Calculated properties

With DFT-PBEsol, we obtain for RuAl (CsCl prototype) with Ru replaced by Cu at the Σ5 [001](210) STGB (solute concentration per unit boundary area: 0.84 nm⁻²) (remark: not checked against measurements; the solute's site lies off the boundary plane) a segregation energy from the same sort of site in bulk RuAl (negative if bound) (most stable site) of -0.01 eV.